First-principles data

At the AM05 level, PtAg [P-6m2] (+2.25% uniaxial strain along [0001]) shows a density of states within about 0.2 eV of the Fermi level of 0.388 states/eV per atom, a mean Fermi velocity of 8.847 10⁵ m/s, an energy relative to the unstrained cell of 5.391 meV/atom and a uniaxial stress, positive in tension of 5.309 GPa. According to r²SCAN, Fe [Fm-3m, no. 225] (remark: doubtful) has a density of states within about 0.2 eV of the Fermi level of 1.593 states/eV per atom and a mean Fermi velocity of 3.789 10⁵ m/s. According to PBEsol, MnPtPdNi [Pmmm] has a density of states within about 0.2 eV of the Fermi level of 0.953 states/eV per atom, a mean Fermi velocity of 3.166 10⁵ m/s, a spin polarisation near the Fermi level of 7.84 % and a largest spin moment on one atom of 3.493 μB. At the r²SCAN level, SnCdTe2 [P4/mmm, no. 123] shows a density of states within about 0.2 eV of the Fermi level of 0.187 states/eV per atom and a mean Fermi velocity of 7.077 10⁵ m/s. According to PBE, Ag3Cd [P6_3/mmc, no. 194] has a density of states within about 0.2 eV of the Fermi level of 0.225 states/eV per atom. According to PBE, ZnPbSe2 [P4mm] has a density of states within about 0.2 eV of the Fermi level of 0.237 states/eV per atom and a mean Fermi velocity of 5.483 10⁵ m/s. According to PBEsol, RuTi [Pm-3m, no. 221] (on the lattice of RuAl) has a density of states within about 0.2 eV of the Fermi level of 0.253 states/eV per atom and a mean Fermi velocity of 7.898 10⁵ m/s. At the PBEsol level, Au4BN2Cl [P4/mmm, no. 123] (on the lattice of Ag4BN2Cl) shows a density of states within about 0.2 eV of the Fermi level of 0.191 states/eV per atom.